[ωB97M-V/C-PCM//B3LYP-D4] breaking of the silicon-silicon bond in SiH2(OH)-SiH2SiH3 (a molecular model of silicon) by the HF2⁻ ion in water, 3 additional explicit H₂O, etchant at 1 mol L⁻¹, associative reaction path (remark: this method missed its lab check): effective activation Gibbs energy at 25 °C (maximum rise above the lowest preceding minimum, reactants included) = 53.4 kJ mol⁻¹, log10 k (Eyring, per bond, k in s⁻¹, 25 °C, 1 M etchant) = 3.4
[hybrid DFT (HSE06)] wurtzite ZnO [P63mc], Cu on Zn's site next to a vacancy of O, in its lowest form at each charge (remark: not checked against measurements): formation energy relative to the unstrained crystal at -1.5% hydrostatic volume strain, charge +1, Fermi energy at the valence band edge = 148 meV, formation energy relative to the unstrained crystal at +1.5% hydrostatic volume strain, charge +1, Fermi energy at the valence band edge = -159 meV, change in defect formation energy at +2% biaxial strain in the (001) plane for charge state +1, with the Fermi level at the VBM = -331 meV, formation enthalpy change of the defect in charge state +1 with uniaxial loading along [100] to -1% strain, preferred orientation, Fermi energy at the valence-band edge = 49 meV, formation enthalpy change of the defect in charge state +1 with uniaxial loading along [100] to +1% strain, preferred orientation, Fermi energy at the valence-band edge = -40 meV
[DFT (r2SCAN)] titanium nitride (TiN) [Fm-3m], Ar interstitial, most stable site, Ar takes a site of N and pushes that atom out, Ar next to 6 N and 6 Ti, host N displaced off the lattice sites (remark: rough, from a coarse k-mesh): relaxation volume = 25.0 Å3
[r²SCAN + Landauer transport] L12 Al3Sc(111) / Si-terminated fluorite CoSi2(111) junction, written bottom/top, 3:7 surface unit cells matched, mismatch strain up to 0.3%, each crystal twisted by 11° from the previous one (close-packed rows) (remark: this method missed its lab check on sharp joins of pure metals; an idealized interface): area-normalized resistance = 1.99 fΩ m², average reflected fraction of electrons incident from the lower Al3Sc crystal = 47.7 %, R̄ (incident from the upper CoSi2) = 65.3 %, area-normalized Landauer conductance = 0.2835 ×10¹⁵ S/m²
[r²SCAN+rVV10] a 2-atom W cluster on Ru(0001), with a quarter layer of O in hcp hollows (2×2), lowest form found, including any reaction with the surface (remark: this method missed its lab check; it reacts with the surface, and a lower structure may well be missing; the slab's magnetism may be an artefact): energy gain per atom on clustering of isolated adatoms (positive if clustering is favourable) = 0.92 eV, per-atom energy with the bulk metal as zero = -0.18 eV, cluster binding energy per atom with respect to atoms in vacuum (> 0 if bound) = 8.53 eV
[DFT (r2SCAN)] polar orthorhombic (Pca21) Hf0.5Zr0.5O2 with Al on 6.25% of the cation sites and compensating vacancies on 1.56% of the O sites, (001) film at -1% biaxial strain, one quasi-random Hf15Zr15Al2O63 cell, uniform polarization reversal through the tetragonal structure (remark: not checked against measurements; the tetragonal structure is distorted): transition-state energy for polarization switching, relative to the initial polar state = 53.6 meV per formula unit, E_reversed − E_initial (dopants fixed in place) = 39.4 meV per formula unit, half of the polarisation reversal 2P_s along the c-axis = 45.6 μC cm⁻²
[RPA@PBEsol//r²SCAN+rVV10] AlCl3/fluorinated α-Al2O3(0001) (15.3 bridging F nm⁻²), adsorbed as the whole molecule, 0.73 per square nanometre (remark: not checked against measurements; counts from the monomer, though the vapour can be largely dimers): electronic adsorption energy ΔE_ads, exothermic negative = -0.23 eV
[ωB97M-V//ωB97X-D3(BJ)] gas-phase dissociative electron attachment e⁻ + ZrCpH3 → ZrH3⁻ + Cp (remark: not checked against measurements; a ground state's spin is unsure): thermochemical threshold at 0 K = 3.96 eV